Task: estimate the r2SCAN+rVV10 result for the reaction O-Hf(NEtMe)3* → O-Hf(NEtMe)(NMeCHMe)* + HNEtMe (hydrogen transfer between ligands; following O-H* + Hf(NEtMe)4 → O-Hf(NEtMe)3* + HNEtMe; the grafted Hf is bonded to two O of the surface) on hydroxylated (-111) surface of monoclinic HfO2, bearing 2.3 terminal and 2.3 bridging OH groups per square nanometre (1.31 nm² cell).
Answer: QTAIM (Bader) charge of the reacting Hf atom at the transition state 2.47 e, QTAIM (Bader) charge of the reacting C atom at the transition state -0.03 e, QTAIM (Bader) charge of the reacting H atom at the transition state 0.29 e and QTAIM (Bader) charge of the reacting N atom at the transition state -1.23 e